According to DFT (PBE), ScInAlN3 [P3m1] (remark: doubtful) has a hole effective mass m_h* harmonically averaged over directions of 0.709 m_0.
According to DFT (LDA), orthorhombic ZnSiN2 [Pna21] (at 15 GPa) (remark: doubtful) has a hole effective mass m_h* harmonically averaged over directions of 1.093 m_0.
According to DFT (PBEsol), monoclinic TiSiO₄ [C2, no. 5] (-1% isotropic strain within the (010) plane) (remark: doubtful) has a hole effective mass m_h* harmonically averaged over directions of 2.141 m_0.
According to DFT (PBEsol), PbFCl-type ZrOS (+0.75% isotropic strain within the (001) plane) has a hole effective mass m_h* harmonically averaged over directions of 0.461 m_0.
According to rev-vdW-DF2, NaCa2LaTi4O12 [P-42m] (-0.8% biaxial strain in the (100) plane) has a hole effective mass m_h* harmonically averaged over directions of 1.836 m_0.
At the DFT (PBEsol) level, InNbO4 [Cmmm] (+2% biaxial strain in the (001) plane, other dimensions held) shows a hole effective mass m_h* harmonically averaged over directions of 1.997 m_0, an energy relative to the unstrained structure of 10.64 meV per atom and a mean in-plane stress σ_∥ (positive = tensile) of 7.042 GPa.
According to r²SCAN+D3(BJ), AsI3 [R-3] (-1% uniaxial strain along [1-100]) (remark: doubtful) has a hole effective mass m_h* harmonically averaged over directions of 1.360 m_0.
At the DFT (PBEsol) level, triclinic Cd₄S₂TeSe [P1, no. 1] shows a hole effective mass m_h* harmonically averaged over directions of 0.191 m_0 and a total energy with respect to the Pm configuration with 46% unlike-atom pairs of 4.457 meV per atom.
According to SCAN, tetragonal Pb₂ZrTiO₆ [I4mm, no. 107] (+2% isotropic strain within the (001) plane) has a hole effective mass m_h* harmonically averaged over directions of 0.555 m_0.
According to PBEsol+D3(BJ), InGaSe2 [P-6m2] (+0.8% biaxial strain in the (0001) plane) has a hole effective mass m_h* harmonically averaged over directions of 0.156 m_0.
According to WC, orthorhombic ordered Mg₀.₂₅Zn₀.₇₅O [Amm2, no. 38] has a hole effective mass m_h* harmonically averaged over directions of 0.594 m_0.
At the DFT (PBEsol) level, monoclinic La₂YAlO₆ [C2/m, no. 12] shows a hole effective mass m_h* harmonically averaged over directions of 1.354 m_0.
At the DFT (PBEsol) level, tetragonal LaAlS₃ [I4̄m2, no. 119] (remark: doubtful) shows a hole effective mass m_h* harmonically averaged over directions of 1.188 m_0.
According to DFT (PBEsol), monoclinic BaSrTi₂O₆ [Pm, no. 6] (remark: doubtful) has a hole effective mass m_h* harmonically averaged over directions of 1.154 m_0.
At the PBE+U level, tetragonal BaPbSn₂O₆ [P4/mmm, no. 123] (remark: doubtful) shows a hole effective mass m_h* harmonically averaged over directions of 1.465 m_0.
According to r²SCAN+D3(BJ), monoclinic SnZnO₂ [P2₁/m, no. 11] has a hole effective mass m_h* harmonically averaged over directions of 1.316 m_0.